First-principles data

Ru(0001), with a full layer of H in fcc hollows, surface Ru atom (bonded to H and 12 Ru; 2.1 Å below the adsorbate-free surface's top heavy atom; one of 3 alike) beside intact adsorbed SiH3(NMe2), coverage 0.99 per nm² | RPBE ΔSCF on r2SCAN+rVV10 geometries (remark: its lab check passed, but had no case like this) | core-level Ru 3d5/2 binding energy (from the Fermi level, calibrated to one measured line): 280.05 eV | core-level Ru 3d5/2 binding-energy shift (relative to the substrate's own line): 0.05 eV
clean RuAl(110), surface Ru atom (bonded to 6 Al and 4 Ru, and to Mg of the adsorbate; level with the adsorbate-free surface's top heavy atom; one of 2 alike) beside intact adsorbed MgCp2, adsorbed at an areal density of 1.00/nm² | r2SCAN ΔSCF on r2SCAN+rVV10 geometries (remark: its lab check passed, but had no case like this; partly dissociated, with a bond stretched by over 18%; its calibration, in a metal, may not carry over; at best metastable, as a reacted form is lower) | core-level Ru 3d5/2 binding energy (from the Fermi level, calibrated to one measured line): 278.55 eV